DFT results

Task: estimate the r2SCAN result for In7SnGe7BO28 (P1).
Answer: magnetic moment 0.00 μB/atom

Task: estimate the the study of doping limits (r2SCAN, against HSE06's band edges) result for potassium barium tungsten nitride (KBaWN<sub>3</sub>) (#64).
Answer: p-type doping limit above the valence-band top 1.43 eV, n-type doping limit below the conduction-band bottom -0.29 eV and lower doping limit -0.29 eV